Computed values

Compound  System  Functional  Bader net atomic charge of the reacting Ru at the saddle point [e]  Bader net atomic charge of the reacting C at the saddle point [e]  Bader net atomic charge of the reacting H at the saddle point [e]
clean Ru(0001) surface  reaction Rh(acac)3 → C15H20O6Rh* + H* (by C-H scission; Rh(acac)3 = tris(acetylacetonato)rhodium) at a full inhibitor layer of aniline (bound by aniline → C6H6N* + ½ H2; 1.9 per nm²), simulation cell cross-section 1.57 nm²  r2SCAN+rVV10  0.09  -0.10  -0.03